DFT results

With harmonic transition-state theory on optB88-vdW//rev-vdW-DF2, we obtain for the reaction HfCpNCl2* → HfCpCl2* + N* on Hf/N-terminated HfN(100) (remark: the same calculation in rev-vdW-DF2 missed its lab check on barriers; the saddle has no imaginary mode on a rigid slab) a log10 of the forward rate constant in s⁻¹ (200 °C) of -8.3, a log10 of the forward rate constant in s⁻¹ (300 °C) of -4.7, a log10 of the forward rate constant in s⁻¹ (400 °C) of -2.1 and a log10 of the backward rate constant in s⁻¹ (300 °C, per site at unit coverages) of 10.9.
With harmonic transition-state theory on rev-vdW-DF2, we obtain for the reaction (Cp)* → cyclo[CCHCHCHCH]* + H* on Mo/Si-terminated tetragonal MoSi2(110) (remark: this method missed its lab check on barriers) a log10 of the forward rate constant in s⁻¹ (200 °C) of 6.3, a log10 of the forward rate constant in s⁻¹ (300 °C) of 7.7, a log10 of the forward rate constant in s⁻¹ (400 °C) of 8.7 and a log10 of the backward rate constant in s⁻¹ (300 °C, per site at unit coverages) of 6.0.
With harmonic transition-state theory on optB88-vdW//rev-vdW-DF2, we obtain for dissociation of adsorbed cyclo[CH₂CHCHCHCHCHCHCH] into cyclo[CCHCH₂CHCHCHCHCH]* and H* on Rh(100) (remark: the same calculation in rev-vdW-DF2 missed its lab check on barriers) a log10 of the forward rate constant in s⁻¹ (200 °C) of 6.3, a log10 of the forward rate constant in s⁻¹ (300 °C) of 7.5, a log10 of the forward rate constant in s⁻¹ (400 °C) of 8.4 and a log10 of the backward rate constant in s⁻¹ (300 °C, per site at unit coverages) of 8.8.
With harmonic transition-state theory on r2SCAN+rVV10//rev-vdW-DF2, we obtain for the reaction ZrBr* + H* → Zr* + HBr* on Si-terminated ZrSi2(021) (axes c < a < b) (remark: the same calculation in rev-vdW-DF2 missed its lab check on barriers; the path's real top is probably higher; probably too high; only an estimate, as no saddle converged) a log10 of the forward rate constant in s⁻¹ (200 °C, per site at unit coverages) of -16.8, a log10 of the forward rate constant in s⁻¹ (300 °C, per site at unit coverages) of -11.4 and a log10 of the forward rate constant in s⁻¹ (400 °C, per site at unit coverages) of -7.6.
With harmonic transition-state theory on rev-vdW-DF2, we obtain for the decomposition of chemisorbed or physisorbed CHCCC to surface-bound CCCC and H on Al/Ru-terminated RuAl(110) (remark: this method missed its lab check on barriers) a log10 of the forward rate constant in s⁻¹ (200 °C) of 7.6, a log10 of the forward rate constant in s⁻¹ (300 °C) of 8.6, a log10 of the forward rate constant in s⁻¹ (400 °C) of 9.3 and a log10 of the backward rate constant in s⁻¹ (300 °C, per site at unit coverages) of 7.2.
With harmonic transition-state theory on rev-vdW-DF2, we obtain for the reaction Ru(Me-amd)2(CO)2* → Ru(Me-amd)(CO)2* + Me-amd* on Ru(10-15) precovered with 5.9 CH3 per nm² (1.69 nm² cell, Me-amd: N,N'-dimethylacetamidinate) (remark: this method missed its lab check on clean surfaces' barriers; the layer rearranges into a higher form than its reference, and a lower one may exist; the search may have missed a lower arrangement of the layer; may be too fast, as any rise to the separated fragments isn't counted) a log10 of the forward rate constant in s⁻¹ (200 °C) of 12.3, a log10 of the forward rate constant in s⁻¹ (300 °C) of 12.5, a log10 of the forward rate constant in s⁻¹ (400 °C) of 12.7 and a log10 of the reaction probability per collision from the gas (300 °C, if the layer doesn't block it) of 0.0.
With harmonic transition-state theory on optB88-vdW//rev-vdW-DF2, we obtain for the reaction Mo((CH3)3CN)2(N(CH3)2)2* → Mo((CH3)3CN)2(N(CH3)2)* + N(CH3)2* on Mo(110) precovered with 2.3 (CH3)3CN per nm² (A = 1.75 nm²) (remark: the same calculation in rev-vdW-DF2 missed its lab check on clean surfaces' barriers; may be too fast, as any rise to the separated fragments isn't counted) a log10 of the forward rate constant in s⁻¹ (200 °C) of 7.9, a log10 of the forward rate constant in s⁻¹ (300 °C) of 8.8, a log10 of the forward rate constant in s⁻¹ (400 °C) of 9.4 and a log10 of the reaction probability per collision from the gas (300 °C, if the layer doesn't block it) of 0.0.
Calculations on the decomposition of chemisorbed or physisorbed SiCl₃I to surface-bound SiCl₂I and Cl on Co/Si-terminated CoSi₂(110) with harmonic transition-state theory on optB88-vdW//rev-vdW-DF2 (remark: the same calculation in rev-vdW-DF2 missed its lab check on barriers; a lower path, on which other bonds change too, may exist) yield a log10 of the forward rate constant in s⁻¹ (200 °C) of 5.4, a log10 of the forward rate constant in s⁻¹ (300 °C) of 6.8, a log10 of the forward rate constant in s⁻¹ (400 °C) of 7.8, a log10 of the backward rate constant in s⁻¹ (300 °C, per site at unit coverages) of -3.4 and a log10 of the reaction probability per collision from the gas (300 °C) of -3.4.
Calculations on the reaction Ni(CH2CHCH2)(Cp)* → Ni(CH2CCH2)(Cp)* + H* on Ni-terminated δ-Ni2Si(100) (axes b < a < c) precovered with 7.6 H per nm² (A = 1.05 nm²) with harmonic transition-state theory on r2SCAN+rVV10//rev-vdW-DF2 (remark: the same calculation in rev-vdW-DF2 missed its lab check on clean surfaces' barriers; the layer rearranges into a higher form than its reference, and a lower one may exist; an adsorbate's ring lies on the surface, and has nearly left its metal; the surface itself rearranges; only an estimate, as no saddle converged; may be too fast, as any rise to the separated fragments isn't counted) yield a log10 of the forward rate constant in s⁻¹ (200 °C) of 4.0, a log10 of the forward rate constant in s⁻¹ (300 °C) of 5.6 and a log10 of the forward rate constant in s⁻¹ (400 °C) of 6.8.
With harmonic transition-state theory on RPBE//rev-vdW-DF2, we obtain for the reaction Ta(CH3)(NH3)Cl2* → Ta(NH3)Cl2* + CH3* on N-terminated ε-TaN(10-11) a log10 of the forward rate constant in s⁻¹ (200 °C) of 7.3, a log10 of the forward rate constant in s⁻¹ (300 °C) of 8.4 and a log10 of the forward rate constant in s⁻¹ (400 °C) of 9.2.
With harmonic transition-state theory on rev-vdW-DF2, we obtain for the cleavage of AlHCl₂* into AlCl₂* and H* on Al/Cu-terminated η2-CuAl(001) (setting with b shortest and a longest) (remark: this method missed its lab check on barriers) a log10 of the forward rate constant in s⁻¹ (200 °C) of 5.4, a log10 of the forward rate constant in s⁻¹ (300 °C) of 6.8, a log10 of the forward rate constant in s⁻¹ (400 °C) of 7.7, a log10 of the backward rate constant in s⁻¹ (300 °C, per site at unit coverages) of 8.9 and a log10 of the reaction probability per collision from the gas (300 °C) of 0.0.
Calculations on the reaction Ir(CH2CHCHCH2)(Cp)* → Ir(Cp)* + CH2CHCHCH2* on Ir(211) precovered with 7.7 O per nm² (A = 1.82 nm²) with harmonic transition-state theory on rev-vdW-DF2 (remark: this method missed its lab check on clean surfaces' barriers; may be too fast, as any rise to the separated fragments isn't counted) yield a log10 of the forward rate constant in s⁻¹ (200 °C) of 4.6, a log10 of the forward rate constant in s⁻¹ (300 °C) of 6.0, a log10 of the forward rate constant in s⁻¹ (400 °C) of 7.1 and a log10 of the reaction probability per collision from the gas (300 °C, if the layer doesn't block it) of 0.0.
With harmonic transition-state theory on optB88-vdW//rev-vdW-DF2, we obtain for the H₂* + Cl* → HCl* + H* step on Al/Rh-terminated RhAl(110) bearing a Cl precoverage of 6.9 atoms per nm² (A = 1.01 nm²) (remark: the same calculation in rev-vdW-DF2 missed its lab check on clean surfaces' barriers) a log10 of the forward rate constant in s⁻¹ (200 °C, per site at unit coverages) of 2.6, a log10 of the forward rate constant in s⁻¹ (300 °C, per site at unit coverages) of 4.4 and a log10 of the forward rate constant in s⁻¹ (400 °C, per site at unit coverages) of 5.7.
Calculations on the elementary step SiClF₃* → SiF₃* + Cl* on the Si-terminated (210) surface of HfSi (cell with b < c < a) with harmonic transition-state theory on rev-vdW-DF2 (remark: this method missed its lab check on barriers) yield a log10 of the forward rate constant in s⁻¹ (200 °C) of 10.5, a log10 of the forward rate constant in s⁻¹ (300 °C) of 10.8, a log10 of the forward rate constant in s⁻¹ (400 °C) of 11.0, a log10 of the backward rate constant in s⁻¹ (300 °C, per site at unit coverages) of -1.9 and a log10 of the reaction probability per collision from the gas (300 °C) of -1.7.
Calculations on SiH₂Br* dissociation into SiHBr* + H* on ScSi(010) (Sc/Si termination, c < a < b setting) with harmonic transition-state theory on rev-vdW-DF2 (remark: this method missed its lab check on barriers; a bond is so stretched that an adsorbate may be little more than its pieces; the saddle has no imaginary mode on a rigid slab) yield a log10 of the forward rate constant in s⁻¹ (200 °C) of 6.0, a log10 of the forward rate constant in s⁻¹ (300 °C) of 7.3 and a log10 of the forward rate constant in s⁻¹ (400 °C) of 8.2.
With harmonic transition-state theory on optB88-vdW//rev-vdW-DF2, we obtain for the elementary step CH₃NH₂* → CH₃NH* + H* on D0₂₃-type ZrAl₃(110) with Al termination (remark: the same calculation in rev-vdW-DF2 missed its lab check on barriers; a stray imaginary mode, so a lower structure may lie near) a log10 of the forward rate constant in s⁻¹ (200 °C) of 4.8, a log10 of the forward rate constant in s⁻¹ (300 °C) of 6.3, a log10 of the forward rate constant in s⁻¹ (400 °C) of 7.5, a log10 of the backward rate constant in s⁻¹ (300 °C, per site at unit coverages) of -1.6 and a log10 of the reaction probability per collision from the gas (300 °C) of -0.8.